DFT results

LAK run on NaInClI in P4/mmm finished: hole effective mass mh* harmonically averaged over directions = 0.162 m_e
DFT (PBE) run on Cu2HgSnS4 in I-42m finished: lattice parameter a = 5.645 angstrom, length of lattice vector c = 11.06 angstrom, calculated density = 5.415 g/cm^3, nearest-neighbor distance averaged over all atoms = 2.381 angstrom [expt.: a = 5.576, c = 10.871 Å (stannite, 300 K), density 5.66 g/cm³ (tetragonal, calculated from X-ray cell)]
DFT-LDA run on rhombohedral ordered Sn₀.₅Ge₀.₂₅Si₀.₂₅ in R3m, #160, -3% uniaxial deformation along [0001] finished: lattice parameter a = 4.255 angstrom, length of lattice vector c = 20.52 angstrom, calculated density = 5.237 g/cm^3, nearest-neighbor distance averaged over all atoms = 2.545 angstrom, shortest Ge–neighbor distance in the first coordination shell = 2.527 angstrom, maximum first-shell Ge–neighbour separation r_max = 2.589 angstrom
rSCAN run on trigonal MoVN₂ in P3̄m1, #164, +1% uniaxial deformation along [0001] finished: calculated band-gap energy = 0.00 eV
r²SCAN+D3(BJ) run on trigonal GaIn₃Se₃S in P3m1, #156, +1.6% (0001) biaxial strain finished: calculated band-gap energy = 0.49 eV
DFT (PBEsol) run on rhombohedral Al₂LuLaO₆ in R32, #155 finished: volume per atom = 10.4 A^3/atom
DFT (r2SCAN) run on monoclinic SnMo₂TiSe₈ in C2/m, #12 finished: formation energy = -0.61 eV atom⁻¹
DFT-LDA run on tetragonal W₂CaBaO₈ in I4̄, #82 (remark: doubtful) finished: hole effective mass mh* harmonically averaged over directions = 2.362 m_e
DFT (PBE) run on LiRhO2 in Fd-3m (remark: without LO-TO splitting) finished: highest optical phonon frequency at Γ = 506 cm⁻¹
DFT (PBEsol) run on trigonal Mn₂CaSb₂ in P3̄m1, #164, ε_biax = -2.4% in the (0001) plane, all other strains zero (remark: doubtful) finished: density of electronic states g(E) within roughly 0.2 eV on either side of the Fermi level = 0.386 states/eV per atom
DFT (PBEsol) run on cubic CsPbI₃ (cesium lead triiodide) in Pm3̄m, #221, at 2 GPa finished: calculated min. direct gap = 0.653 eV
DFT (PBE) run on monoclinic ordered Hf₀.₅Zr₀.₅O₂ in Pc, #7, +2.4% uniaxial deformation along [010] finished: hole effective mass mh* harmonically averaged over directions = 2.198 m_e, strain energy = 4.717 meV per atom, uniaxial stress (tension positive) = 5.518 GPa